First-principles data

formula  case  theory  remark  segregation energy at the most stable site, relative to a substitutional site in bulk CoSi (negative = favorable segregation) [eV]
Mn on the Co sublattice at the coincidence-site interface of B20 CoSi(001) and O-terminated α-quartz SiO2(0001)  one impurity atom per 1.54 nm², near-coincidence match of 8:7 surface cells, in-plane rotation 0°, misfit accommodated by straining SiO2 2.9% and 1.8%  r²SCAN  not checked against measurements; an idealized interface, with no sites tried inside the SiO2; the partner has distorted; r2SCAN probably overstates its magnetism; the host has moments that may be an artifact; the interface was relaxed in a higher electronic state  -1.13